crystal & case & functional & remark & electric quadrupole coupling constant C_Q of the O-17 nucleus [MHz] \\
\hline
amorphous oxide of Ga and Zn in the atomic ratio 1:5 & O atom (bonded to 4 Zn at 1.92 to 2.03 Å), quenched, defect-free, sample ID 3 & r²SCAN with semicore states & such values missed their lab check; a learned potential made the glass & 1.65 \\